1. the reaction cyclo[CH2CH2CH2CHCH]* → cyclo[CH2CH2CHCHCH]* + H* on Si/Ti-terminated C54-TiSi2(131) (axes a < b < c): harmonic transition-state theory on optB88-vdW//rev-vdW-DF2 (remark: the same calculation in rev-vdW-DF2 missed its lab check on barriers) log10 of the forward rate constant in s⁻¹ at 200 °C 8.4, log10 of the forward rate constant in s⁻¹ at 300 °C 9.3, log10 of the forward rate constant in s⁻¹ at 400 °C 9.9, log10 of the backward rate constant in site⁻¹ s⁻¹ at 300 °C and unit coverages 10.4, log10 of the fraction of gas-phase collisions with the surface that lead to reaction at 300 °C 0.0
2. splitting of adsorbed SiF2CH3 into adsorbed SiFCH3 and one fluorine adatom on the silicon-terminated (210) face of HfSi (axis lengths b < c < a): harmonic transition-state theory on rev-vdW-DF2 (remark: this method missed its lab check on barriers) log10 of the forward rate constant in s⁻¹ at 200 °C 10.8, log10 of the forward rate constant in s⁻¹ at 300 °C 11.2, log10 of the forward rate constant in s⁻¹ at 400 °C 11.4, log10 of the backward rate constant in site⁻¹ s⁻¹ at 300 °C and unit coverages 9.3
3. Al–N(CH3)2 bond cleavage in Al(N(CH3)2)Cl* to AlCl* + N(CH3)2* on the Al-terminated (110) surface of D023-ZrAl3: harmonic transition-state theory on optB88-vdW//rev-vdW-DF2 (remark: the same calculation in rev-vdW-DF2 missed its lab check on barriers) log10 of the forward rate constant in s⁻¹ at 200 °C 4.1, log10 of the forward rate constant in s⁻¹ at 300 °C 5.7, log10 of the forward rate constant in s⁻¹ at 400 °C 6.9, log10 of the backward rate constant in site⁻¹ s⁻¹ at 300 °C and unit coverages 7.2
4. surface reaction Pt(cyclo[CH2CH2CHCHCH2CHCHCH])_ads → Pt_ads + cyclo[CH2CH2CHCHCH2CHCHCH]_ads on Pt(111): harmonic transition-state theory on optB88-vdW//rev-vdW-DF2 (remark: the same calculation in rev-vdW-DF2 missed its lab check on barriers; the saddle has no imaginary mode on a rigid slab; the barrier may be too low, as DFT didn't follow the whole path; the barrier may be far too high, as the path may not begin at the reactant's lowest pose; DFT didn't follow the whole path) log10 of the forward rate constant in s⁻¹ at 200 °C -1.6, log10 of the forward rate constant in s⁻¹ at 300 °C 0.9, log10 of the forward rate constant in s⁻¹ at 400 °C 2.7, log10 of the backward rate constant in site⁻¹ s⁻¹ at 300 °C and unit coverages 5.9
5. the reaction H2* → 2 H* on Si-terminated NiSi2(111) precovered with 13.0 Ni per nm², 1.15 nm² cell: harmonic transition-state theory on RPBE//rev-vdW-DF2 log10 of the forward rate constant in s⁻¹ at 200 °C 7.9, log10 of the forward rate constant in s⁻¹ at 300 °C 8.7, log10 of the forward rate constant in s⁻¹ at 400 °C 9.3, log10 of the backward rate constant in site⁻¹ s⁻¹ at 300 °C and unit coverages 12.1, log10 of the fraction of gas-phase collisions with the surface that lead to reaction at 300 °C -3.1
6. reaction Mo((CH3)3CN)2(N(CH3)2)2* → Mo((CH3)3CN)(N(CH3)2)2* + (CH3)3CN* on Mo(321) precovered with 1.8 (CH3)3CN per nm², lateral cell area: 1.67 nm²: harmonic transition-state theory on rev-vdW-DF2 (remark: this method missed its lab check on clean surfaces' barriers; it may split as it lands; may be too fast, as any rise to the separated fragments isn't counted) log10 of the forward rate constant in s⁻¹ at 200 °C 5.8, log10 of the forward rate constant in s⁻¹ at 300 °C 6.8, log10 of the forward rate constant in s⁻¹ at 400 °C 7.6
7. reaction Ru(C2H5)Cp(CO)2* → Ru(C2H5)(CO)2* + (Cp)* on Ru(0001) precovered with 7.5 NH per nm², lateral cell area: 1.59 nm²: harmonic transition-state theory on r²SCAN+rVV10//rev-vdW-DF2 (remark: the same calculation in rev-vdW-DF2 missed its lab check on clean surfaces' barriers; the layer has a lower arrangement that the search missed; may be too fast, as any rise to the separated fragments isn't counted) log10 of the forward rate constant in s⁻¹ at 200 °C -6.3, log10 of the forward rate constant in s⁻¹ at 300 °C -2.5, log10 of the forward rate constant in s⁻¹ at 400 °C 0.2
8. reaction ZrCpCl3* + SiI3* → ZrCpCl2* + SiClI3* on Si-terminated ZrSi2(021) (axes c < a < b): harmonic transition-state theory on optB88-vdW//rev-vdW-DF2 (remark: the same calculation in rev-vdW-DF2 missed its lab check on barriers; the saddle has no imaginary mode on a rigid slab; close to its periodic image, so may depend on the cell's size; a lower path, on which other bonds change too, may exist) log10 k_fwd (s⁻¹ per site, unit coverages) at 200 °C 0.9, log10 k_fwd (s⁻¹ per site, unit coverages) at 300 °C 2.8, log10 k_fwd (s⁻¹ per site, unit coverages) at 400 °C 4.1, log10 of the backward rate constant in site⁻¹ s⁻¹ at 300 °C and unit coverages 7.9
9. the reaction CHCCHC* → CCHC* + CH* on Ir(111) precovered with 5.8 O per nm², 1.03 nm² cell: harmonic transition-state theory on rev-vdW-DF2 (remark: this method missed its lab check on clean surfaces' barriers; the barrier may be too high, as the path starts above the reactants' lowest state; the layer rearranges into a higher form than its reference, and a lower one may exist) log10 of the forward rate constant in s⁻¹ at 200 °C -4.5, log10 of the forward rate constant in s⁻¹ at 300 °C -1.5, log10 of the forward rate constant in s⁻¹ at 400 °C 0.6, log10 of the backward rate constant in site⁻¹ s⁻¹ at 300 °C and unit coverages -1.1
10. SiHCl3* → SiCl3* + H* on Mo3Si(110), Si-terminated, 3.0 CO nm⁻² precoverage, lateral cell area: 1.35 nm²: harmonic transition-state theory on rev-vdW-DF2 (remark: this method missed its lab check on clean surfaces' barriers; may be too fast, as any rise to the separated fragments isn't counted) log10 of the forward rate constant in s⁻¹ at 200 °C 11.3, log10 of the forward rate constant in s⁻¹ at 300 °C 11.5, log10 of the forward rate constant in s⁻¹ at 400 °C 11.6
11. reaction Mo((CH3)3CN)2(N(CH3)2)2* → Mo(CH3C(CH2)(CH3)N)((CH3)3CN)(N(CH3)2)2* + H* on Si-terminated tetragonal MoSi2(112) precovered with 3.6 I per nm², lateral cell area: 1.65 nm²: harmonic transition-state theory on RPBE//rev-vdW-DF2 (remark: the barrier may be too high, as the path starts above the reactants' lowest state; may be too fast, as any rise to the separated fragments isn't counted; the reactant is unbound in this method, so this means little) log10 of the forward rate constant in s⁻¹ at 200 °C -13.9, log10 of the forward rate constant in s⁻¹ at 300 °C -9.1, log10 of the forward rate constant in s⁻¹ at 400 °C -5.8
12. splitting of adsorbed O2 into 2 adsorbed oxygen atoms on the rhodium (211) surface carrying 2.8 CH2CHCH2 species per square nanometer, lateral cell area: 1.07 nm²: harmonic transition-state theory on rev-vdW-DF2 (remark: this method missed its lab check on clean surfaces' barriers) log10 of the forward rate constant in s⁻¹ at 200 °C 10.6, log10 of the forward rate constant in s⁻¹ at 300 °C 11.1, log10 of the forward rate constant in s⁻¹ at 400 °C 11.4
13. reaction Co(CH3CH(CH3)NCHCNCH(CH3)CH3)(iPr-dad)* → Co(iPr-dad)* + CH3CH(CH3)NCHCNCH(CH3)CH3* on Co/Si-terminated CoSi2(110), iPr-dad: 1,4-diisopropyl-1,4-diazabutadiene: harmonic transition-state theory on rev-vdW-DF2 (remark: this method missed its lab check on barriers) log10 of the forward rate constant in s⁻¹ at 200 °C 4.5, log10 of the forward rate constant in s⁻¹ at 300 °C 5.9, log10 of the forward rate constant in s⁻¹ at 400 °C 6.9, log10 of the backward rate constant in site⁻¹ s⁻¹ at 300 °C and unit coverages -13.0
14. AlI3* → AlI2* + I* on Al-precovered Al/Sc-terminated Al3Sc(111) (16.4 Al/nm²), lateral cell area: 1.16 nm²: harmonic transition-state theory on r²SCAN+rVV10//rev-vdW-DF2 (remark: the same calculation in rev-vdW-DF2 missed its lab check on clean surfaces' barriers; the surface itself rearranges; the layer rearranges into a lower form than its reference; an adsorbed state may be short-lived; counts from the reactant's rearranged layer; may be too fast, as any rise to the separated fragments isn't counted) log10 of the forward rate constant in s⁻¹ at 200 °C 9.7, log10 of the forward rate constant in s⁻¹ at 300 °C 10.1, log10 of the forward rate constant in s⁻¹ at 400 °C 10.5
15. reaction H2* → 2 H* on Al-terminated Al3Ta(110) precovered with 3.6 N(CH3)2 per nm², lateral cell area: 1.4 nm²: harmonic transition-state theory on RPBE//rev-vdW-DF2 (remark: the saddle is mainly another motion than the bond's breaking) log10 of the forward rate constant in s⁻¹ at 200 °C -0.7, log10 of the forward rate constant in s⁻¹ at 300 °C 1.3, log10 of the forward rate constant in s⁻¹ at 400 °C 2.7, log10 of the backward rate constant in site⁻¹ s⁻¹ at 300 °C and unit coverages 1.0, log10 of the reactive uptake coefficient at 300 °C, excluding site blocking by the layer -11.2
16. reaction Al(CH3)* → Al* + CH3* on Al-terminated γ-TiAl(110) precovered with 15.3 Al per nm², lateral cell area: 1.37 nm²: harmonic transition-state theory on RPBE//rev-vdW-DF2 log10 of the forward rate constant in s⁻¹ at 200 °C 4.7, log10 of the forward rate constant in s⁻¹ at 300 °C 6.0, log10 of the forward rate constant in s⁻¹ at 400 °C 7.0, log10 of the backward rate constant in site⁻¹ s⁻¹ at 300 °C and unit coverages 5.7
17. splitting of chemisorbed CH3N(CH3)CH2CH2NCH3 into adsorbed CH3N(CH3)CH2CHNCH3 and a hydrogen adatom on Al-terminated NiAl(100): harmonic transition-state theory on RPBE//rev-vdW-DF2 log10 of the forward rate constant in s⁻¹ at 200 °C 5.5, log10 of the forward rate constant in s⁻¹ at 300 °C 6.9, log10 of the forward rate constant in s⁻¹ at 400 °C 7.9, log10 of the backward rate constant in site⁻¹ s⁻¹ at 300 °C and unit coverages 1.0
18. I-loss step SiHI2* → SiHI* + I* on the ScSi(010) slab (Sc/Si-terminated, bulk cell edges c < a < b): harmonic transition-state theory on RPBE//rev-vdW-DF2 (remark: the saddle has no imaginary mode on a rigid slab; a reactant or product has no intact minimum; further bonds break past the saddle) log10 of the forward rate constant in s⁻¹ at 200 °C 12.1, log10 of the forward rate constant in s⁻¹ at 300 °C 12.2, log10 of the forward rate constant in s⁻¹ at 400 °C 12.2
19. splitting of adsorbed WO2Cl2 into adsorbed WOCl2 and one O adatom on the Si-terminated (112) face of tetragonal WSi2 precovered with oxygen at an areal density of 12.1 atoms/nm², lateral cell area: 1.24 nm²: harmonic transition-state theory on rev-vdW-DF2 (remark: this method missed its lab check on clean surfaces' barriers; the surface itself rearranges; the layer rearranges into a higher form than its reference, and a lower one may exist; an adsorbed state may be short-lived; it may split as it lands; the barrier may be far too high, as the path may not begin at the reactant's lowest pose; may include a further rebuilding of the surface; only an estimate, as no saddle converged; may be too fast, as any rise to the separated fragments isn't counted) log10 of the forward rate constant in s⁻¹ at 200 °C 9.1, log10 of the forward rate constant in s⁻¹ at 300 °C 9.7, log10 of the forward rate constant in s⁻¹ at 400 °C 10.1
20. splitting of an adsorbed SiH2SiH2 molecule into 2 SiH2 adspecies on Si/Ti-terminated Ti5Si3(0001): harmonic transition-state theory on optB88-vdW//rev-vdW-DF2 (remark: the same calculation in rev-vdW-DF2 missed its lab check on barriers; the program warned about an electronic state) log10 of the forward rate constant in s⁻¹ at 200 °C 5.1, log10 of the forward rate constant in s⁻¹ at 300 °C 6.6, log10 of the forward rate constant in s⁻¹ at 400 °C 7.6, log10 of the backward rate constant in site⁻¹ s⁻¹ at 300 °C and unit coverages 1.5
21. splitting of surface-bound MoP(PF3)2 into surface-bound Mo(PF3)2 and one phosphorus adatom on the (001) face of beta-Mo2N terminated by molybdenum and nitrogen: harmonic transition-state theory on RPBE//rev-vdW-DF2 (remark: the saddle has no imaginary mode on a rigid slab) log10 of the forward rate constant in s⁻¹ at 200 °C 10.2, log10 of the forward rate constant in s⁻¹ at 300 °C 10.6, log10 of the forward rate constant in s⁻¹ at 400 °C 11.0, log10 of the backward rate constant in site⁻¹ s⁻¹ at 300 °C and unit coverages 12.6
22. reaction Hf(N(CH3)2)4(NH2)* + H* → Hf(N(CH3)2)3(NH2)* + HN(CH3)2* on Hf/N-terminated HfN(100): harmonic transition-state theory on RPBE//rev-vdW-DF2 (remark: a much lower path may exist) log10 k_fwd (s⁻¹ per site, unit coverages) at 200 °C -8.0, log10 k_fwd (s⁻¹ per site, unit coverages) at 300 °C -4.3, log10 k_fwd (s⁻¹ per site, unit coverages) at 400 °C -1.7, log10 of the backward rate constant in site⁻¹ s⁻¹ at 300 °C and unit coverages -6.0
23. surface step AlH(CH3)2(ads) → AlH(CH3)(ads) + CH3(ads) on Al/Co-terminated CoAl(110) with a preadsorbed Cl coverage of 6.6 nm⁻², lateral cell area: 0.91 nm²: harmonic transition-state theory on optB88-vdW//rev-vdW-DF2 (remark: the same calculation in rev-vdW-DF2 missed its lab check on clean surfaces' barriers; the barrier may be too high, as the path starts above the reactants' lowest state; further bonds break past the saddle) log10 of the forward rate constant in s⁻¹ at 200 °C 6.5, log10 of the forward rate constant in s⁻¹ at 300 °C 7.4, log10 of the forward rate constant in s⁻¹ at 400 °C 8.0, log10 of the reactive uptake coefficient at 300 °C, excluding site blocking by the layer 0.0
24. reaction Ru(dmbd)(CO)3* → Ru(dmbd)(CO)2* + CO* on Al-terminated RuAl(100) precovered with 14.9 Al per nm², 1.61 nm² cell, dmbd: 2,3-dimethylbutadiene: harmonic transition-state theory on optB88-vdW//rev-vdW-DF2 (remark: the same calculation in rev-vdW-DF2 missed its lab check on clean surfaces' barriers; the surface itself rearranges; an adsorbed state may be short-lived; the saddle has no imaginary mode on a rigid slab; the layer is metastable; the saddle is mainly another motion than the bond's breaking; may be too fast, as any rise to the separated fragments isn't counted) log10 of the forward rate constant in s⁻¹ at 200 °C 3.9, log10 of the forward rate constant in s⁻¹ at 300 °C 5.4, log10 of the forward rate constant in s⁻¹ at 400 °C 6.5
25. SiH2Cl2(a) → SiH2Cl(a) + Cl(a) on Si-terminated NbSi2(10-12) predosed to a coverage of 16.9 Nb atoms/nm², lateral cell area: 1.53 nm²: harmonic transition-state theory on RPBE//rev-vdW-DF2 (remark: the surface itself rearranges; an adsorbed state may be short-lived; it may split as it lands; the layer has a lower arrangement that the search missed; the layer is metastable; further bonds break past the saddle) log10 of the forward rate constant in s⁻¹ at 200 °C 12.6, log10 of the forward rate constant in s⁻¹ at 300 °C 12.6, log10 of the forward rate constant in s⁻¹ at 400 °C 12.6
26. reaction Hacac* → acac* + H* on Al-terminated Ni2Al3(10-11), Hacac: acetylacetone (enol), acac: acetylacetonate: harmonic transition-state theory on RPBE//rev-vdW-DF2 log10 of the forward rate constant in s⁻¹ at 200 °C 2.6, log10 of the forward rate constant in s⁻¹ at 300 °C 4.5, log10 of the forward rate constant in s⁻¹ at 400 °C 5.8, log10 of the backward rate constant in site⁻¹ s⁻¹ at 300 °C and unit coverages -2.4, log10 of the fraction of gas-phase collisions with the surface that lead to reaction at 300 °C -2.5